When alpha-PbO2-type manganese difluoride is calculated with r2SCANh, the net magnetization is 0.0 Bohr magnetons per atom.

When BiZn₂O₂(PO₄) (space group #62) is calculated with DFT (r2SCAN), the net magnetization is 0.0 Bohr magnetons per atom.

When MoSb₁₁As₁₂Te₃₆ (space group #6) is calculated with r2SCAN+rVV10, the net magnetization is 0.0 Bohr magnetons per atom.

We ran r2SCAN+rVV10 on Na₉Ti₃AlAs₈ (space group #1) and found that its net magnetization is 0.0 Bohr magnetons per atom.

We ran DFT (r2SCAN) on AcGaO3 (space group Pm-3m) and found that its net magnetization is 0.0 Bohr magnetons per atom.

We ran DFT (r2SCAN) on Ti2V2Mn3Co (space group R-3m) and found that its net magnetization is 0.4 Bohr magnetons per atom.

When Sc₃Mn₁₈Sn₁₉ (space group #12) is calculated with DFT (r2SCAN), the net magnetization is 0.0 Bohr magnetons per atom.

When Hf₃Ta₂Si₆S (space group #59) is calculated with DFT (r2SCAN), the net magnetization is 0.0 Bohr magnetons per atom.

We ran DFT (r2SCAN) on Cu₂₄AsSe₁₁ (space group #1) and found that its net magnetization is 0.0 Bohr magnetons per atom.

We ran r2SCAN+rVV10 on Cs₂ZnHfS₄ (space group #70) and found that its net magnetization is 0.0 Bohr magnetons per atom.

We ran r2SCAN+rVV10 on Ba₃₈LaMoBi₁₆O₁₆ (space group #139) and found that its net magnetization is 0.0 Bohr magnetons per atom.

When Pd₁₃Be₁₁Ga₂ (space group #65) is calculated with DFT (PBEsol), the net magnetization is 0.0 Bohr magnetons per atom.